First-principles data

- zinc-blende gallium(III) arsenide (space group F-43m), chromium replacing gallium (Cr_Ga), charge -1, spin 2, about Cs symmetry, nucleus: As with 3 Ga at 2.41 to 2.43 Å and 1 Cr at 2.51 Å, 2.51 Å from the atom with the most spin: HSE06 (remark: the isotropic part lacks core polarization; in a test radical the isotropic part was over 25% off the all-electron value) Fermi contact hyperfine constant of ⁷⁵As -15.2 MHz, ⁷⁵As anisotropic hyperfine constant b (A∥ = a + 2b) -2.92 MHz